DFT results

At the r2SCAN+U level, NpCd2MgO6 (space group P2_1/c) shows a magnetisation μ_0M of 0.095 T.
At the r2SCAN+U+rVV10 level, MnCu2Cs3Cl9 (space group P-3m1) shows a magnetisation μ_0M of 0.096 T and a P(E_F) of 100 %.
At the r2SCAN level, AlPt8Fe2 (space group C2/m) shows a magnetisation μ_0M of 0.61 T and a P(E_F) of -28 %.
At the r2SCAN level, Sc2HfZn5 (space group I4/mmm) shows a magnetisation μ_0M of 0.045 T and a P(E_F) of 45 %.